crystal	case	method	remark	transition-state energy relative to the separately adsorbed products [eV]
reaction C6H6* → cyclo[CCHCHCHCHCH]* + H* on Si-terminated tetragonal WSi2(112) precovered with 14.5 Si per nm²	simulation cell of 1.24 nm² in the surface plane	rev-vdW-DF2	this method missed its lab check on clean surfaces' barriers; the surface itself rearranges; the layer rearranges into a lower form than its reference; the search may have missed a lower arrangement of the layer	1.62